Within HSE06 hybrid DFT, Li2CdMnF6 [R3] is found to have a maximum absolute local magnetic moment on Mn (atomic-sphere integration) of 4.25 Bohr magnetons.
Y6SnTe5 [C2/m, #12] was studied in r2SCAN+rVV10, where its abs. cross section per particle volume (small sphere in water, 400–700 nm) equals 17 μm²/μm³ and its abs. cross section per particle volume (small sphere in water, 700–1350 nm) equals 20 μm²/μm³.
Within r2SCAN+rVV10, Sr2ZnAsP [Cmc21] is found to have a modulus of rigidity of 23.7 GPa, a Young's modulus (Y) of 61.0 GPa, a negative ratio of transverse to axial strain of 0.29, a ρ_calc of 4.46 g/cc, a K of 45.5 GPa and a universal anisotropy of 3.0.
Within r2SCAN meta-GGA, Cr2BeB2 [P4/mbm, #127] is found to have a local magnetic moment on Cr of 0.97 Bohr magnetons, a local magnetic moment on Be of -0.04 Bohr magnetons and a local magnetic moment on B of -0.06 Bohr magnetons.